Computed values

- Ge₅Se₄S (Cmcm): HSE06+D3 theoretical band gap E_g 0.1 eV
- TiW₂O₇ (titanium tungsten oxide) (P2₁): r2SCAN+U+rVV10 theoretical band gap E_g 0.4 eV
- CrSnF₇ (chromium tin fluoride) (P-1): r2SCAN+U+rVV10 theoretical band gap E_g 3.0 eV
- Y₄Zr₄O₅N₄I₆ (Immm): HSE theoretical band gap E_g 2.3 eV
- Cu₉Ge (copper germanide) (P4/mmm): r²SCAN theoretical band gap E_g 0.0 eV
- CsPN₂ (C2/c): HSE theoretical band gap E_g 4.6 eV
- In₂NbO₃ (indium niobium oxide) (P-1): r²SCAN theoretical band gap E_g 0.0 eV
- MgSnP₂ (magnesium tin phosphide) (Pca2₁): HSE theoretical band gap E_g 2.2 eV